Simulation summary

rev-vdW-DF2//r²SCAN+rVV10 gives CF2 adsorbed on GaN(10-10), with one OH on each top Ga and one H on each top N (coverage 1.01 per nm², reacted: CHOF2 (with OH from the surface, on Ga)) (remark: not checked against measurements; other products may be lower) a reactive adsorption energy from the gas (negative if exothermic) of -2.15 eV. ωB97M-V//r²SCAN+rVV10 gives Zr(NMe2)4 adsorbed on hydroxylated bixbyite In2O3(111), with 3.4 bridging OH per nm² (coverage 0.56 per nm², reacted: ZrC8H25N4 (with H from the surface, on In and O)) (remark: not checked against measurements; other products may be lower) a reactive adsorption energy from the gas (negative if exothermic) of -3.08 eV. RPBE-D3//r²SCAN+rVV10 gives the XeF2 + bare rutile TiO2(110) system (coverage 0.87 per nm², reacted: split into Xe (on Ti) and 2 × F (on Ti), 2 Xe-F bonds opened) (remark: not checked against measurements; depends on the slab's thickness; other products may be lower) a reactive adsorption energy from the gas (negative if exothermic) of -1.80 eV. r²SCAN+rVV10 gives HBr adsorbed on hydroxylated α-Al2O3(1-102), with 4.1 terminal OH and 4.1 bridging OH per nm² (coverage 0.82 per nm², reacted: split into Br (on Al) and H (on O), 1 Br-H bond opened) (remark: not checked against measurements; other products may be lower) a reactive adsorption energy from the gas (negative if exothermic) of -2.14 eV. r²SCAN+rVV10 gives HCOOH precursor or reactant on an unpassivated monoclinic HfO2(001) surface (coverage 0.95 per nm², reacted: split into CHO2 (on Hf) and H (on O), 1 O-H bond opened) (remark: the surface is metastable, as it has a lower form; other products may be lower) a reactive adsorption energy from the gas (negative if exothermic) of -3.48 eV.